the gas-phase reaction W(CO)5(CNMe) → W(CO)4(CNMe) + CO (CNMe: methyl isocyanide) was studied in ωB97M-V//PBE0-D3(BJ) (remark: this method missed its lab check), where its Gibbs free energy change of the reaction at 700 K and 1 bar equals 63 kJ/mol.